Computed values

Within r²SCAN+rVV10, the band of the torsion of OH bonded to Si (one mode per cell) at the reacting site after the step Hf-O-H* + HfCl4 → Hf-O-HfCl3* + HCl (earlier: HfCl4 binds at O-H and loses Cl as HCl, then H2O replaces the grafted group's Cl with OH, releasing HCl (three times)) on α-cristobalite SiO2(101) with 4.9 single silanols per nm² (1.6 nm² cell) (remark: the product may have lower forms; less sure, as it couples to atoms that were held) is found to have a share of the named motion in the band of 49 %.